Simulation summary

NiRuSi$_{4}$ (P4/mmm, no. 123) was studied in WC (remark: doubtful: it includes the strain energy of another functional's geometry), where its ΔH$_{mix}$ relative to NiSi$_{2}$ (Fm-3m) and RuSi$_{2}$ (Fm-3m) equals -56.16 meV per atom.